When RhCuAl2 (P4/mmm) is calculated with DFT-PBEsol, the lowest optical phonon frequency at Γ (imaginary shown as negative) is 134.6 cm⁻¹.
In the lab, MnS (Fm-3m) shows an ordered moment of 5 μB (α, for Mn, low temperature, neutron diffraction). When alpha-MnS is calculated with DFT-PBE (remark: not the ground state), the DOS within ~0.2 eV of EF is 0.526 states/eV per atom, the mean magnitude of the group velocity on the Fermi surface is 5.456 10⁵ m/s, the near-EF spin polarization is -5.47 % and the largest atomic spin magnetic moment is 4.078 μ_B.